DFT results

compound; symmetry; method; remark; avg. distance from Bi to its 3 NNs [Å]
Bi2Te5; C2/m, No. 12; rVV10; -; 3.061
CaBiSbTiO6; R3; r2SCAN; doubtful: two programs disagree under PBEsol; 2.150
Bi3ScSe4Te2; Cm, No. 8; r²SCAN+D3(BJ); -; 2.880
Ca4Cu4As2BiSb; Imm2, No. 44; r2SCAN; -; 2.542